DFT results

DFT-PBEsol predicts that Zr2ScFe2Cu (space group I4mm) (biaxially strained by +3.6% in the (110) plane) has a volume of 16.4 Å³ per atom. DFT-r2SCAN gives Sr4GaSi3 (space group Pmm2) (+1% uniaxial strain along [001]) a volume of 28.8 Å³ per atom. r2SCAN+rVV10 predicts that PbAs (space group C2/m) (-4.5% axial strain in the [001] direction) has a volume of 29.4 Å³ per atom. Stillinger-Weber (force field) predicts that ordered Hg0.2Zn0.8Te (space group R3m) has a volume of 29.4 Å³ per atom.